- ordered Hf0.5Ti0.5Ta4Mo in P-1, triclinic: N12 density of states within about 0.4 eV of the Fermi level 1.237 states/eV per atom, energy of mixing from TiTa4Mo and HfTa4Mo in the C2/m structure 6.410 meV/atom
- silver(II) sulfate in P-1, triclinic, -3% biaxial strain in the (010) plane: r²SCAN density of states within about 0.4 eV of the Fermi level 0.319 states/eV per atom, energy relative to the unstrained cell 3.444 meV/atom, mean in-plane stress, positive in tension -1.420 GPa
- Ga2Zr2La in Fmmm, orthorhombic: GGA-PBEsol density of states within about 0.4 eV of the Fermi level 1.125 states/eV per atom, highest zone-centre vibration of the computed cell 228.1 cm⁻¹
- Ni2Rh3TiHf2B in Amm2, orthorhombic: WC density of states within about 0.4 eV of the Fermi level 0.483 states/eV per atom
- PtPdNbTi3 in I4/mmm, tetragonal: r²SCAN density of states within about 0.4 eV of the Fermi level 1.096 states/eV per atom, highest zone-centre vibration of the computed cell 284.4 cm⁻¹
- Cd2MnO3 in P63mc: LDA (remark: not the ground state) density of states within about 0.4 eV of the Fermi level 0.149 states/eV per atom, spin polarisation near the Fermi level 67.59 %, largest spin moment on one atom 4.212 μB
- titanium trialuminide in P-1, triclinic: GGA-PBEsol density of states within about 0.4 eV of the Fermi level 0.460 states/eV per atom, highest zone-centre vibration of the computed cell 368.6 cm⁻¹
- AgIrLa2 in P21/m, monoclinic: GGA-PBEsol density of states within about 0.4 eV of the Fermi level 0.720 states/eV per atom, shear modulus (Hill average) 19.07 GPa, Young's modulus (Hill average) 51.95 GPa, Poisson's ratio (Hill average) 0.362, longitudinal speed of sound in a polycrystal 3.069 km/s, transverse speed of sound in a polycrystal 1.428 km/s
- Pb2Ru in I4/mcm, tetragonal: r²SCAN density of states within about 0.4 eV of the Fermi level 0.823 states/eV per atom, highest zone-centre vibration of the computed cell 171.3 cm⁻¹
- Al2MnTi in P4/mmm, tetragonal: optB88-vdW density of states within about 0.4 eV of the Fermi level 0.752 states/eV per atom, spin polarisation near the Fermi level -19.83 %, largest spin moment on one atom 2.196 μB
- Ti6Nb3NiPd2 in Cmmm, +2.25% shear strain between [100] and [001]: BEEF-vdW density of states within about 0.4 eV of the Fermi level 1.095 states/eV per atom, energy relative to the unstrained cell 1.561 meV/atom, shear stress 1.381 GPa
- AlB2-type ZrB2 in P6/mmm: MS-PBEl density of states within about 0.4 eV of the Fermi level 0.101 states/eV per atom
- PtIrSr2C2 in Pmmm, orthorhombic: optB86b-vdW density of states within about 0.4 eV of the Fermi level 0.406 states/eV per atom
- Nb7TaHf in Cm, monoclinic: HSE density of states within about 0.4 eV of the Fermi level 1.103 states/eV per atom, energy of mixing from Ta2Nb7 and Hf2Nb7 in the C2/m structure 8.172 meV/atom
- lanthanum monogermanide in P21/m, monoclinic: BEEF-vdW density of states within about 0.4 eV of the Fermi level 0.840 states/eV per atom
- Pt2NiAl in P4/mmm, tetragonal: GGA-PBEsol density of states within about 0.4 eV of the Fermi level 0.764 states/eV per atom, spin polarisation near the Fermi level -11.40 %, highest zone-centre vibration of the computed cell 305.0 cm⁻¹, largest spin moment on one atom 0.299 μB
- Au3Ga3S3Te2Se in P31m: r²SCAN+D3(BJ) density of states within about 0.4 eV of the Fermi level 0.344 states/eV per atom
- C16 Zr2Rh: HSEsol density of states within about 0.4 eV of the Fermi level 0.834 states/eV per atom
- Zn3Ir6MoCr2 in Cmmm, orthorhombic: optB86b-vdW density of states within about 0.4 eV of the Fermi level 0.634 states/eV per atom
- Ga3MgBa in F222, orthorhombic: GGA-PBEsol density of states within about 0.4 eV of the Fermi level 0.353 states/eV per atom
- ordered Ca4Sn0.5Ge0.5P in I4/mmm, tetragonal: LDA (VWN) density of states within about 0.4 eV of the Fermi level 0.418 states/eV per atom
- FeAlGe in P4/nmm: WC density of states within about 0.4 eV of the Fermi level 0.632 states/eV per atom
- Ta3P5 in Cmcm, -1.5% biaxial strain in the (010) plane: r²SCAN+SOC density of states within about 0.4 eV of the Fermi level 0.517 states/eV per atom
- CaGeIn4Se8 in R3m: GGA-PBEsol density of states within about 0.4 eV of the Fermi level 0.148 states/eV per atom, shear modulus (Hill average) 7.31 GPa, Young's modulus (Hill average) 20.93 GPa, elastic constant C11 72.84 GPa, elastic constant C12 48.34 GPa, elastic constant C13 43.09 GPa